DFT results

LDA+U predicts that an ordered Hf0.5Ti0.5O2(100) slab (space group #119) (5.9 Å thin film) (remark: doubtful: it includes the strain energy of another functional's geometry) has a γ_surf of 1.18 J m-2. GGA-PBEsol gives a TiSe(100) slab (space group #62) (16.0 Å thin film) (remark: doubtful: the cells may differ in a second way, such as a distortion that only some of them made, so their differences needn't come from the stated change) a workfunction of 4.78 eV.